Computed values

We ran GFN1-xTB (tight binding) on AlB3N4 in Pmm2 (P = 2 GPa) and found that its average volume per atom is 10.2 Å³ per atom. Experimentally, unstrained ZnS (8H, P63mc) has a band gap of 3.83 eV. When 8H-ZnS ((0001) in-plane biaxial strain of -4.5%, no out-of-plane cell relaxation) is calculated with HSE06@PBE, the computed minimum direct band gap is 3.696 eV.